PdPtTe3 (R-3m) was studied in DFT (r2SCAN), where its resistivity times mean free path equals 22.3 10⁻¹⁶ Ω m², its resistivity times mean free path, along the best axis equals 17.8 10⁻¹⁶ Ω m², its resistivity times mean free path, along the worst axis equals 44.8 10⁻¹⁶ Ω m² and its spin polarisation of the current, negative for the minority spin equals 0.00 %. Within r2SCAN+rVV10, Sr3Mg2Sb4 (C2/m, #12) is found to have a resistivity times mean free path of 170.7 10⁻¹⁶ Ω m², a resistivity times mean free path, along the best axis of 103.0 10⁻¹⁶ Ω m², a resistivity times mean free path, along the worst axis of 895.8 10⁻¹⁶ Ω m² and a spin polarisation of the current, negative for the minority spin of 0.00 %.